Computed values

Calculations on an O atom (bonded to 1 In and 2 Ga; 3.07 Å from the defect) at interstitial H (charge -1; as H on metal; nearest metals In at 1.8 Å, In at 1.9 Å, Zn at 2.6 Å, Ga at 2.8 Å and In at 3.4 Å) in a-InGaZnO4 at a low density of 5.24 g/cm³ with LAK on r2SCAN geometries (remark: such values missed their lab check; a learned potential made the glass; usually not the lowest form at this charge; includes a lasting rearrangement of the glass; the sign means little, as η is near 1) yield a quadrupole coupling C_Q of ¹⁷O of -4.60 MHz.